First-principles data

w-AlN:La with La at 16.7% of cation sites, (0001) film, equibiaxial strain -1%, one SQS realization (Al40La8N48), single polarization domain
functional: r²SCAN+rVV10
remark: this method missed its lab check
d33,eff of a clamped film along the film normal: 3.15 pm/V

Al–Ce co-doped polar o-phase Hf0.5Zr0.5O2 (Pca2_1) with Al on 12.5% and Ce on 6.25% of cation sites, compensated by vacancies on 3.12% of O sites, zero external stress, one Hf13Zr13Al4Ce2O62 SQS supercell, one domain, index 1 for the long axis and 3 for the polar axis, pointing along P relative to fluorite
functional: DFT-LDA
remark: not checked against measurements
effective piezoelectric coefficient d33,f of a clamped film along c: -6.18 pm/V

w-GaN:Sc with Sc at 33.3% of cation sites, (0001) film, equibiaxial strain -1%, one SQS realization (Ga32Sc16N48), single polarization domain
functional: r²SCAN+rVV10
remark: this method missed its lab check
d33,eff of a clamped film along the film normal: 5.44 pm/V

Hf0.5Zr0.5O2 (Pca2₁) doped with Si at 6.25% of the cation sublattice, zero external stress, one Hf15Zr15Si2O64 SQS supercell, one domain, index 1 for the long axis and 3 for the polar axis, pointing along P relative to fluorite
functional: DFT-LDA
remark: not checked against measurements
effective piezoelectric coefficient d33,f of a clamped film along c: -4.17 pm/V

lutetium-doped ZrO2 in the polar Pca2_1 phase, Lu on 6.25% of cation sites with compensating V_O on 1.56% of O sites, coherently strained (111) film, +2% biaxial, disorder represented by one Zr30Lu2O63 quasirandom cell, single ferroelectric domain, 1-axis long, 3-axis parallel to the fluorite-referenced polarization
functional: DFT-LDA
remark: not checked against measurements
d33,eff of a clamped film along the film normal: 2.44 pm/V

ZrO2 (Pca2₁) doped with Ce at 6.25% of the cation sublattice, coherently strained (111) film, +1% biaxial, disorder represented by one Zr30Ce2O64 quasirandom cell, single ferroelectric domain, 1-axis long, 3-axis parallel to the fluorite-referenced polarization
functional: DFT (PBEsol)
remark: not checked against measurements
d33,eff of a clamped film along the film normal: -2.01 pm/V

w-GaN:Lu with Lu at 8.33% of cation sites, (0001) film, equibiaxial strain -2%, one SQS realization (Ga44Lu4N48), single polarization domain
functional: r²SCAN+rVV10
remark: this method missed its lab check
d33,eff of a clamped film along the film normal: 1.75 pm/V

chromium-doped Hf0.5Zr0.5O2 in the polar Pca2_1 phase, Cr on 18.8% of cation sites with compensating V_O on 4.69% of O sites, zero external stress, one Hf13Zr13Cr6O61 SQS supercell, one domain, index 1 for the long axis and 3 for the polar axis, pointing along P relative to fluorite
functional: DFT-LDA
remark: not checked against measurements
effective piezoelectric coefficient d33,f of a clamped film along c: -5.44 pm/V

gallium-doped Hf0.5Zr0.5O2 in the polar Pca2_1 phase, Ga on 12.5% of cation sites with compensating V_O on 3.12% of O sites, coherently strained (001) film, +2% biaxial, disorder represented by one Hf14Zr14Ga4O62 quasirandom cell, single ferroelectric domain, 1-axis long, 3-axis parallel to the fluorite-referenced polarization
functional: r²SCAN+rVV10
remark: not checked against measurements; the polar phase is strongly distorted
d33,eff of a clamped film along the film normal: -6.49 pm/V

polar orthorhombic (Pca21) Hf0.5Zr0.5O2 with Ge on 6.25% of the cation sites, (001) film at -2% biaxial strain, one quasi-random Hf15Zr15Ge2O64 cell, single domain, axis 1 the long one and 3 along the polarization as counted from fluorite
functional: r²SCAN+rVV10
remark: not checked against measurements
d33,eff of a clamped film along the film normal: -2.75 pm/V

ZrO2 (Pca2₁) doped with Sn at 25% of the cation sublattice, zero external stress, one Zr24Sn8O64 SQS supercell, one domain, index 1 for the long axis and 3 for the polar axis, pointing along P relative to fluorite
functional: r2SCAN meta-GGA
remark: not checked against measurements
effective piezoelectric coefficient d33,f of a clamped film along c: -9.53 pm/V

strontium-doped ZrO2 in the polar Pca2_1 phase, Sr on 6.25% of cation sites with compensating V_O on 3.12% of O sites, coherently strained (001) film, 0% biaxial, disorder represented by one Zr30Sr2O62 quasirandom cell, single ferroelectric domain, 1-axis long, 3-axis parallel to the fluorite-referenced polarization
functional: DFT-LDA
remark: not checked against measurements
d33,eff of a clamped film along the film normal: -5.06 pm/V

polar orthorhombic (Pca21) HfO2, (001) film at -2% biaxial strain, single domain, axis 1 the long one and 3 along the polarization as counted from fluorite
functional: r²SCAN+rVV10
remark: not checked against measurements
d33,eff of a clamped film along the film normal: -1.87 pm/V

Mo-doped polar orthorhombic (Pca2_1) HfO2 with Mo on 12.5% of the cation sites and compensating vacancies on 6.25% of the cation sites, zero external stress, one Hf26Mo4O64 SQS supercell, one domain, index 1 for the long axis and 3 for the polar axis, pointing along P relative to fluorite
functional: DFT (PBEsol)
remark: not checked against measurements; functionals disagree widely
effective piezoelectric coefficient d33,f of a clamped film along c: -6.36 pm/V

w-ZnO:Be with Be at 8.33% of cation sites, (0001) film, equibiaxial strain -1%, one SQS realization (Zn44Be4O48), single polarization domain
functional: DFT-LDA
remark: the same calculation in r2SCAN+rVV10 missed its lab check
d33,eff of a clamped film along the film normal: 4.28 pm/V

noncentrosymmetric orthorhombic Pca2₁ polymorph of ZrO2, film orientation (011), biaxial strain +3%, domain state: single, tensor axes: 1 = long axis, 3 = P direction from the fluorite reference
functional: r2SCAN meta-GGA
remark: not checked against measurements
d33,eff of a clamped film along the film normal: -3.77 pm/V

neodymium-doped HfO2 in the polar Pca2_1 phase, Nd on 6.25% of cation sites with compensating V_O on 1.56% of O sites, coherently strained (111) film, +2% biaxial, disorder represented by one Hf30Nd2O63 quasirandom cell, single ferroelectric domain, 1-axis long, 3-axis parallel to the fluorite-referenced polarization
functional: r2SCAN meta-GGA
remark: not checked against measurements
d33,eff of a clamped film along the film normal: -1.54 pm/V

polar orthorhombic (Pca21) Hf0.5Zr0.5O2 with La on 6.25% of the cation sites and compensating vacancies on 1.56% of the O sites, (001) film at +2% biaxial strain, one quasi-random Hf15Zr15La2O63 cell, single domain, axis 1 the long one and 3 along the polarization as counted from fluorite
functional: DFT-LDA
remark: not checked against measurements
d33,eff of a clamped film along the film normal: -6.57 pm/V

wurtzite GaN with In on 16.7% of the cation sites, (0001) film at -2% biaxial strain, one quasi-random Ga40In8N48 cell, single domain
functional: DFT-LDA
remark: the same calculation in r2SCAN+rVV10 missed its lab check
d33,eff of a clamped film along the film normal: 1.66 pm/V

barium-doped HfO2 in the polar Pca2_1 phase, Ba on 3.12% of cation sites with compensating V_O on 1.56% of O sites, coherently strained (111) film, +2% biaxial, disorder represented by one Hf31BaO63 quasirandom cell, single ferroelectric domain, 1-axis long, 3-axis parallel to the fluorite-referenced polarization
functional: r2SCAN meta-GGA
remark: not checked against measurements
d33,eff of a clamped film along the film normal: -2.40 pm/V

wurtzite AlN with oxygen substituted on 6.25% of anion sites and a compensating cation-vacancy concentration of 2.08% of cation sites, (0001) film at 0% biaxial strain, Al47N45O3 cell, single domain
functional: r2SCAN meta-GGA
remark: the same calculation in r2SCAN+rVV10 missed its lab check
d33,eff of a clamped film along the film normal: 3.92 pm/V

polar orthorhombic (Pca21) Hf0.5Zr0.5O2 with Ti on 12.5% of the cation sites, (111) film at 0% biaxial strain, one quasi-random Hf14Zr14Ti4O64 cell, single domain, axis 1 the long one and 3 along the polarization as counted from fluorite
functional: DFT-LDA
remark: not checked against measurements
d33,eff of a clamped film along the film normal: -2.14 pm/V

gadolinium-doped HfO2 in the polar Pca2_1 phase, Gd on 6.25% of cation sites with compensating V_O on 1.56% of O sites, coherently strained (111) film, +3% biaxial, disorder represented by one Hf30Gd2O63 quasirandom cell, single ferroelectric domain, 1-axis long, 3-axis parallel to the fluorite-referenced polarization
functional: r2SCAN meta-GGA
remark: not checked against measurements; functionals disagree widely
d33,eff of a clamped film along the film normal: 0.18 pm/V

w-AlN with 6.25% Hf and 2.08% compensating vacancies on the cation sublattice, (0001) film, equibiaxial strain -2%, one SQS realization (Al44Hf3N48), single polarization domain
functional: DFT-LDA
remark: the same calculation in r2SCAN+rVV10 missed its lab check
d33,eff of a clamped film along the film normal: 3.81 pm/V